{"formula": "antipolar orthorhombic Pbca Hf0.5Zr0.5O2 with cation fractions of 3.12% magnesium and 6.25% tantalum", "case": "stress-free, one quasi-random Zr15Hf14Ta2MgO64 cell", "xc": "GGA-PBEsol", "remark": "not checked against measurements", "relative energy (polar Pca2_1 phase = 0) [meV per formula unit]": -13.7}
{"formula": "GaAs", "sg": "F-43m", "case": "Ga vacancy at the As core of the Lomer edge dislocation, Burgers vector 1/2⟨110⟩, line along ⟨110⟩, glide plane (001), core structure: 5/7 ring, one defect per 16.0 Å of line", "xc": "r2SCAN meta-GGA", "remark": "not checked against measurements; the crystal between the cell's cores is strongly sheared", "ε(+1/-1) − E_VBM in the bulk [eV]": 0.19, "ε(-1/-2) − E_VBM in the bulk [eV]": 0.30, "ε(-2/-3) − E_VBM in the bulk [eV]": 0.53}
{"formula": "a-In-Zn-O (cation ratio In:Zn = 1:3)", "case": "In atom (with a share of the trapped electrons; neighbours O at 2.03, 2.15 and 2.17 Å; nearest metal Zn at 2.50 Å; 1.77 Å from the defect) at an O vacancy with one H 3.4 Å away (charge -1; as H on metal; the missing O was bonded to 4 Zn; the metals nearest to the vacant site are In at 1.8 Å, Zn at 1.9 Å, Zn at 1.9 Å, Zn at 2.7 Å and Zn at 3.1 Å)", "xc": "r2SCAN meta-GGA", "remark": "such values missed their lab check, which had only other elements; a learned potential made the glass; it may ionize in a larger cell; metals trap two of the electrons, and in HSE06 such forms are almost never as stable as charge +1", "quadrupole coupling constant C_Q of ¹¹⁵In [MHz]": -370, "EFG asymmetry parameter η": 0.64}
{"formula": "diamond-cubic germanium", "case": "complex formed by a substitutional N dopant and a substitutional In dopant, at the measured lattice, charge -1, spin 1/2, about C3v symmetry, nucleus: Ge with 4 Ge at 2.45 to 2.48 Å, 4.21 Å from the atom with the most spin, mean of 6 alike", "xc": "HSE06 hybrid DFT", "remark": "the cell is far too small for this state; sensitive to the k-mesh", "integrated spin magnetization in the atom's Voronoi volume [electrons]": 0.018, "integrated s spin density inside the atomic PAW sphere [electrons]": 0.006, "local p-channel spin population (PAW-sphere projection) [electrons]": 0.004}